Calculated properties

| crystal | space group | case | method | average volume per atom [Å³ per atom] |
|---|---|---|---|---|
| Sc2SnSe5 | P2/c | - | r²SCAN+rVV10 | 25 |
| triclinic Al1 N5 Ni2 Zr2 | P1 | - | DFT-r2SCAN | 11 |
| orthorhombic Cs2 K1 O6 Os1 | Pmm2 | no spin | DFT-r2SCAN | 19 |
| monoclinic B1 C2 K1 O6 | C2 | - | DFT-r2SCAN | 12 |
| orthorhombic Cu1 Ge1 In2 O6 | Pnma | - | DFT-r2SCAN | 13 |
| Lu2Zn2O5 | P21/c | - | DFT-r2SCAN | 13 |
| monoclinic B1 Cr1 F6 | P2_1/m | - | r²SCAN+U | 14 |
| orthorhombic Co3 Fe2 Mn1 Si2 Ta4 | Amm2 | - | DFT-r2SCAN | 13 |